Relaxed structures from a DFT study of the step B2H6(g) → BH3* + BH3(g) (at two bonded surface atoms (bare Ge and bare Ge)) on otherwise H-covered Ge(110)

They can include metastable forms, forms that only their symmetry keeps from distorting, and reference structures, such as a clean host or a free molecule. Many lattices were held, and may come from another functional. Learned potentials proposed many of the starting structures, and made any amorphous part.

A slab (1 B, 60 Ge and 25 H atoms), relaxed in r2SCAN+rVV10 with the first 24 atoms held:
86
Lattice="12.0007 0 0 0 11.3144 0 0 0 22" pbc="T T F"
H 0 0.889 4.75
H 4 0.889 4.75
H 8.001 0.889 4.75
H 2 3.354 4.75
H 6 3.354 4.75
H 10.001 3.354 4.75
H 0 6.546 4.75
H 4 6.546 4.75
H 8.001 6.546 4.75
H 2 9.011 4.75
H 6 9.011 4.75
H 10.001 9.011 4.75
Ge 0 0 6.007
Ge 4 0 6.007
Ge 8.001 0 6.007
Ge 2 4.243 6.007
Ge 6 4.243 6.007
Ge 10.001 4.243 6.007
Ge 0 5.657 6.007
Ge 4 5.657 6.007
Ge 8.001 5.657 6.007
Ge 2 9.9 6.007
Ge 6 9.9 6.007
Ge 10.001 9.9 6.007
Ge 0.001 1.418 7.993
Ge 4.002 1.416 7.992
Ge 7.993 1.422 7.986
Ge 2.002 2.832 7.999
Ge 5.995 2.836 7.988
Ge 9.999 2.828 7.99
Ge 0.006 7.07 7.985
Ge 4 7.059 8.015
Ge 8.001 7.069 7.99
Ge 2.006 8.481 7.991
Ge 5.999 8.479 7.992
Ge 10.002 8.479 7.986
Ge 7.997 0.005 9.976
Ge 2.003 4.234 10.015
Ge 5.997 4.242 9.987
Ge 9.999 4.241 9.984
Ge -0.001 5.658 9.979
Ge 3.999 5.665 10.049
Ge 7.998 5.661 9.989
Ge 2.007 9.898 9.982
Ge 6.004 9.888 9.989
Ge 9.991 9.911 9.965
Ge 0.002 11.31 9.984
Ge 4.008 11.307 9.98
Ge 11.959 7.129 11.93
Ge 4.045 1.379 11.991
Ge 8.011 1.403 11.981
Ge 11.985 1.384 12.001
Ge 2.02 2.741 11.989
Ge 6.023 2.823 11.97
Ge 10.009 2.826 11.98
Ge 7.989 7.07 11.991
Ge 1.975 8.512 11.994
Ge 5.988 8.489 12.003
Ge 9.961 8.521 11.965
Ge 3.966 7.094 12.07
Ge 2.104 4.518 13.661
Ge 5.98 4.257 13.921
Ge 10.033 4.266 13.944
Ge 8.004 5.616 13.949
Ge 11.992 5.708 13.884
Ge 1.993 9.917 13.985
Ge 6.011 9.908 13.987
Ge 9.988 9.907 13.972
Ge 4.006 11.287 13.983
Ge 8.001 11.307 13.972
Ge 11.988 11.29 13.991
Ge 4.13 5.834 14.194
H 3.996 0.908 15.219
H 8.007 0.911 15.22
H 11.978 0.904 15.231
H 6.026 3.341 15.164
H 10.084 3.384 15.215
H 8 6.517 15.21
H 0.059 6.577 15.153
H 2.001 8.99 15.225
H 6.024 8.997 15.239
H 9.979 8.974 15.208
H 2.177 3.935 15.305
B 2.946 4.952 15.778
H 3.776 4.304 16.344
H 2.185 5.683 16.329

A slab (1 B, 60 Ge and 25 H atoms), relaxed in rev-vdW-DF2 with the first 24 atoms held:
86
Lattice="12.0007 0 0 0 11.3144 0 0 0 22" pbc="T T F"
H 0 0.889 4.75
H 4 0.889 4.75
H 8.001 0.889 4.75
H 2 3.354 4.75
H 6 3.354 4.75
H 10.001 3.354 4.75
H 0 6.546 4.75
H 4 6.546 4.75
H 8.001 6.546 4.75
H 2 9.011 4.75
H 6 9.011 4.75
H 10.001 9.011 4.75
Ge 0 0 6.007
Ge 4 0 6.007
Ge 8.001 0 6.007
Ge 2 4.243 6.007
Ge 6 4.243 6.007
Ge 10.001 4.243 6.007
Ge 0 5.657 6.007
Ge 4 5.657 6.007
Ge 8.001 5.657 6.007
Ge 2 9.9 6.007
Ge 6 9.9 6.007
Ge 10.001 9.9 6.007
Ge 4.007 1.401 8.037
Ge 7.984 1.399 8.041
Ge 11.999 1.401 8.04
Ge 2 2.83 8.024
Ge 5.996 2.849 8.034
Ge 9.993 2.833 8.035
Ge 0.002 7.064 8.027
Ge 8.003 7.06 8.037
Ge 2.005 8.496 8.035
Ge 6.001 8.493 8.039
Ge 10.002 8.502 8.037
Ge 4.002 7.055 8.056
Ge 0.018 0.019 10.095
Ge 4.017 0.004 10.08
Ge 7.978 0.009 10.093
Ge 2.005 4.229 10.059
Ge 5.996 4.236 10.079
Ge 9.998 4.235 10.07
Ge -0.001 5.672 10.064
Ge 3.995 5.675 10.13
Ge 7.997 5.675 10.085
Ge 5.989 9.844 10.112
Ge 2.017 9.889 10.078
Ge 9.994 9.921 10.066
Ge 4.072 1.38 12.134
Ge 8.007 1.407 12.137
Ge 2.063 2.798 12.091
Ge 10.016 2.847 12.117
Ge 6.031 2.876 12.136
Ge 7.992 7.045 12.145
Ge 11.951 7.128 12.059
Ge 1.984 8.513 12.131
Ge 9.949 8.542 12.104
Ge 0.011 1.412 12.152
Ge 5.948 8.435 12.175
Ge 3.913 6.977 12.269
Ge 2.182 4.589 13.805
Ge 10.074 4.255 14.141
Ge 0.031 5.732 14.061
Ge 0 0.008 14.183
Ge 7.994 0.002 14.171
Ge 5.965 4.278 14.155
Ge 8.026 5.615 14.162
Ge 1.997 9.906 14.172
Ge 6.002 9.88 14.185
Ge 9.997 9.907 14.163
Ge 4.009 11.309 14.179
Ge 4.187 5.962 14.659
H 6.1 3.261 15.334
H 0.1 6.652 15.314
H 3.999 0.974 15.408
H 7.983 0.954 15.421
H 11.996 0.969 15.428
H 10.149 3.316 15.398
H 2.134 3.645 15.409
H 8.044 6.593 15.395
H 2.003 8.939 15.41
H 10.006 8.929 15.392
H 6.013 8.953 15.454
B 2.833 4.596 15.948
H 3.794 4.034 16.406
H 2.117 5.32 16.581

A slab (1 B, 60 Ge and 25 H atoms), relaxed in PBEsol with the first 24 atoms held:
86
Lattice="12.0007 0 0 0 11.3144 0 0 0 22" pbc="T T F"
H 0 0.889 4.75
H 4 0.889 4.75
H 8.001 0.889 4.75
H 2 3.354 4.75
H 6 3.354 4.75
H 10.001 3.354 4.75
H 0 6.546 4.75
H 4 6.546 4.75
H 8.001 6.546 4.75
H 2 9.011 4.75
H 6 9.011 4.75
H 10.001 9.011 4.75
Ge 0 0 6.007
Ge 4 0 6.007
Ge 8.001 0 6.007
Ge 2 4.243 6.007
Ge 6 4.243 6.007
Ge 10.001 4.243 6.007
Ge 0 5.657 6.007
Ge 4 5.657 6.007
Ge 8.001 5.657 6.007
Ge 2 9.9 6.007
Ge 6 9.9 6.007
Ge 10.001 9.9 6.007
Ge 0 1.412 8.005
Ge 4.005 1.412 8.002
Ge 7.99 1.414 8.002
Ge 2.001 2.83 8.002
Ge 5.997 2.841 8.001
Ge 9.997 2.83 8.003
Ge 0.004 7.069 7.995
Ge 4.001 7.058 8.024
Ge 8.003 7.068 8.002
Ge 2.006 8.486 8.002
Ge 6 8.484 8.004
Ge 10.003 8.49 8.002
Ge 0.011 0.008 10.02
Ge 7.99 0.009 10.012
Ge 2.003 4.23 10.021
Ge 5.998 4.243 10.012
Ge 9.998 4.241 10.009
Ge -0.001 5.663 10.001
Ge 7.998 5.668 10.016
Ge 2.012 9.898 10.008
Ge 6.001 9.872 10.027
Ge 9.992 9.919 9.996
Ge 4.014 11.312 10.007
Ge 3.995 5.666 10.066
Ge 4.062 1.381 12.031
Ge 8.014 1.406 12.03
Ge 2.044 2.766 12.017
Ge 6.032 2.845 12.02
Ge 10.016 2.835 12.02
Ge 7.985 7.061 12.038
Ge 11.949 7.133 11.961
Ge 1.971 8.515 12.031
Ge 9.95 8.529 12.004
Ge -0.001 1.4 12.051
Ge 3.935 7.047 12.126
Ge 5.965 8.463 12.05
Ge 2.153 4.576 13.67
Ge 0.016 5.719 13.923
Ge 5.981 4.268 13.99
Ge 10.06 4.267 13.998
Ge 8.02 5.611 14.011
Ge 1.993 9.916 14.035
Ge 6.003 9.892 14.037
Ge 9.989 9.907 14.025
Ge 4.008 11.29 14.034
Ge 7.994 11.303 14.027
Ge 11.99 11.299 14.046
Ge 4.186 5.91 14.355
H 6.048 3.32 15.219
H 0.093 6.598 15.196
H 4.004 0.922 15.278
H 7.987 0.915 15.286
H 11.976 0.919 15.299
H 10.122 3.364 15.272
H 2.173 3.85 15.313
H 8.021 6.542 15.269
H 2.001 8.972 15.28
H 6.012 8.975 15.303
H 9.987 8.959 15.267
B 2.903 4.856 15.775
H 3.79 4.24 16.319
H 2.154 5.591 16.364
